Simulation summary

compound & space group & system & method & remark & log₁₀ solubility of P (P/host atomic ratio) at 400 °C & log₁₀ solubility of P (P/host atomic ratio) at 800 °C \\
\hline
cubic AlNi$_3$ & Pm$\bar{3}$m, #221 & P interstitial defect, p(P2) = 1 bar, compound formation neglected & RPBE on rescaled r2SCAN geometries & not checked against measurements; run without spin, though r2SCAN would give the crystal moments & -2.9 & -3.9 \\